DFT results

SevenNet-l3i5+D3(BJ) (machine-learned potential) predicts that a neutral As vacancy defect (Vac$_{As}$) (site 2 of 6) in In$_{4}$Al$_{3}$As$_{6}$Sb [Cm] (42-atom supercell, elemental reference states) has a formation energy of 1.77 eV.
PBEsol+D3(BJ) gives neutral F in an interstitial position (F$_{i}$) in In$_{4}$GaAl$_{2}$As$_{7}$ [R3m] (42-atom supercell, elemental reference states) (remark: doubtful: it includes the strain energy of another functional's geometry) a formation energy of -2.21 eV.
PET-MAD-S 1.6 (machine-learned potential) gives a neutral Pt-on-Ba antisite in Ba2CaPt7B2 [C2/m] (36-atom cell, from the pure elements) a formation energy of 2.64 eV.
r²SCAN gives a neutral Si vacancy defect (Vac$_{Si}$) (site 6 of 6) in SnGe$_{3}$Si$_{6}$ [Imm2] (30-atom supercell, elemental reference states) (remark: doubtful: a label or description may not fit the structure that was computed) a formation energy of 1.30 eV.
HSE06 predicts that a neutral Zn vacancy defect (Vac$_{Zn}$) (next to 2 Au, 8 Ni and 2 Zn) in Ni$_{6}$AuZn$_{5}$ [P2/m] (24-atom supercell, elemental reference states) (remark: doubtful: it includes the strain energy of another functional's geometry) has a formation energy of 2.34 eV.
LDA gives a neutral Zn vacancy defect (Vac$_{Zn}$) in Cd$_{2}$HgZnTe$_{4}$ [Pmm2] (32-atom supercell, elemental reference states) (remark: doubtful: it includes the strain energy of another functional's geometry) a formation energy of 2.10 eV.
PET-OMat-S (machine-learned potential) gives the point defect v<sub>P</sub><sup>×</sup> (next to 2 Al, 1 Ga and 1 In) in Al2 Ga1 In1 P4 [P222<sub>1</sub>, orthorhombic] (32-atom supercell, referenced to the pure elements) a formation energy of 2.94 eV.
AM05 predicts that a neutral Ga-on-Pd antisite in CaPtPdGa2 [P4/nmm] (30-atom cell, from the pure elements) (remark: doubtful: it includes the strain energy of another functional's geometry) has a formation energy of 0.83 eV.
PBEsol gives a neutral Sr antisite on the Ca site (Sr$_{Ca}$) (next to 4 Au, 8 Ca and 1 Sr) in SrCa$_{2}$Au [P4mm] (32-atom supercell, elemental reference states) a formation energy of 0.12 eV.
r²SCAN gives a neutral B vacancy defect (Vac$_{B}$) in wurtzite BP (in the boron-rich limit, using a cell of 36 atoms) a formation energy of 4.11 eV.
PET-OMat-S (machine-learned potential) gives a neutral Ni antisite on the Mg site (Ni$_{Mg}$) (site 1 of 3) in Mg$_{5}$Pt$_{6}$Ni [Immm] (36-atom supercell, elemental reference states) a formation energy of 1.55 eV.
vdW-DF2 predicts that a neutral Se-on-Mo antisite (site 3 of 4) in Mo4Se5Te3 [Pm] (24-atom cell, from the pure elements) (remark: doubtful: it includes the strain energy of another functional's geometry) has a formation energy of 4.31 eV.
PBEsol gives a neutral In vacancy defect (Vac$_{In}$) (site 2 of 2) in In$_{2}$GaAlAs$_{4}$ [P3m1] (32-atom supercell, elemental reference states) (remark: doubtful) a formation energy of 2.60 eV.
MS1 gives a neutral S vacancy defect (Vac$_{S}$) in Ge$_{2}$STe [Cc] (32-atom supercell, elemental reference states) (remark: doubtful: it includes the strain energy of another functional's geometry) a formation energy of 1.45 eV.
WC gives neutral Ar in an interstitial position (Ar$_{i}$) in GaSb-I (in the antimony-rich limit, using a cell of 32 atoms) (remark: doubtful: it includes the strain energy of another functional's geometry) a formation energy of 2.84 eV.
r²SCAN predicts that a neutral Ti vacancy in Ti2RhPtGa2 [P-6m2] (36-atom cell, from the pure elements) has a formation energy of 2.32 eV.
HSE06 gives a neutral Yb antisite on the Zn site (Yb$_{Zn}$) (site 2 of 3) in YbZn$_{11}$ [I4$_{1}$/amd] (in the ytterbium-rich limit, using a cell of 24 atoms) (remark: doubtful: it includes the strain energy of another functional's geometry) a formation energy of 2.81 eV.
PET-OMat-S (machine-learned potential) predicts that a neutral Rb vacancy defect (Vac$_{Rb}$) in RbCuCl$_{3}$ [I4/mmm] (40-atom supercell, elemental reference states) has a formation energy of 4.42 eV.
PBEsol predicts that a neutral Ir vacancy defect (Vac$_{Ir}$) in LaIrAs$_{2}$ [R$\bar{3}$m] (32-atom supercell, elemental reference states) has a formation energy of 2.88 eV.
r²SCAN+SOC gives a neutral Zr vacancy (site 1 of 3) in Zr3Ta2Ti3Si8 [Pm] (32-atom cell, from the pure elements) (remark: doubtful: it includes the strain energy of another functional's geometry) a formation energy of 3.36 eV.
PET-OMAD-S (machine-learned potential) predicts that a neutral In antisite on the Ca site (In$_{Ca}$) in Ca$_{3}$CoIn$_{3}$Sn$_{2}$ [P$\bar{6}$2m] (27-atom supercell, elemental reference states) has a formation energy of 1.05 eV.
r²SCAN+rVV10+SOC gives a neutral Al vacancy defect (Vac$_{Al}$) (site 3 of 3) in La$_{2}$CoAl$_{8}$ [P4/mmm] (33-atom supercell, elemental reference states) (remark: doubtful: it includes the strain energy of another functional's geometry) a formation energy of 1.75 eV.
PBEsol gives a neutral Li vacancy defect (Vac$_{Li}$) (site 2 of 2) in NaLi$_{2}$BiBr$_{6}$ [R3] (40-atom supercell, elemental reference states) a formation energy of 3.87 eV.
r²SCAN+rVV10 predicts that a neutral Cr vacancy defect (Vac$_{Cr}$) (site 2 of 3) in NbCrCo [Amm2] (36-atom supercell, elemental reference states) has a formation energy of 1.96 eV.
MACE-MPA-0 (machine-learned potential) predicts that a neutral Ge antisite on the Te site (Ge$_{Te}$) (next to 3 Sb) in a sheet of GeSb$_{2}$Te$_{4}$ (28-atom supercell, elemental reference states) has a formation energy of 1.10 eV.
r²SCAN gives a neutral P vacancy defect (Vac$_{P}$) (site 1 of 3) in InGa$_{6}$P$_{3}$Sb$_{4}$ [Cm] (42-atom supercell, elemental reference states) a formation energy of 2.97 eV.
SevenNet-l3i5 (machine-learned potential) gives a neutral N vacancy defect (Vac$_{N}$) (site 10 of 16) in Si$_{5}$Ge$_{7}$N$_{16}$ [P1] (28-atom supercell, elemental reference states) a formation energy of 2.72 eV.
WC gives neutral Li in an interstitial position (Li$_{i}$) in CsH [P$\bar{6}$m2] (in the cesium-rich limit, using a cell of 36 atoms) (remark: doubtful: it includes the strain energy of another functional's geometry) a formation energy of 1.08 eV.
r²SCAN predicts that a neutral P vacancy (5-fold site) in Ca2Pt2Pd2P3 [I-4m2] (36-atom cell, from the pure elements) has a formation energy of 2.66 eV.
PBEsol gives a neutral Ga vacancy (site 4 of 6) in Ga3AlN3P [P3m1] (48-atom cell, from the pure elements) a formation energy of 5.40 eV.
PBEsol gives a neutral O vacancy (site 1 of 3) in KVS2O8 [C2/m] (36-atom cell, from the pure elements) a formation energy of 2.91 eV.
SevenNet-l3i5+D3(BJ) (machine-learned potential) gives a neutral Te vacancy defect (Vac$_{Te}$) (site 2 of 7) in Cd$_{2}$Zn$_{5}$Te$_{7}$ [R3m] (42-atom supercell, elemental reference states) a formation energy of 2.96 eV.